{"formula": "hydrogenated amorphous silicon carbonitride (SiCN:H) with 39% H (modelled as Si36N22C28H54)", "case": "reaction Si-C + HBr → Si-Br + H-C of one molecule with one Si-C bond, at one 1.92 Å bond picked for a low transition state, with the attacked Si bonded to 2 N and 2 C, and the leaving C to 1 H and 3 Si at angles of 93°, 102° and 146° to the bond", "xc": "r²SCAN+rVV10", "remark": "this method missed its lab check on reaction energies; the glass is a bond-switching model", "ΔG_rxn (25 °C, each gas at 1 bar) [eV]": -0.36, "ΔG_rxn (400 °C, each gas at 1 bar) [eV]": 0.25, "ΔG_rxn (900 °C, each gas at 1 bar) [eV]": 1.03}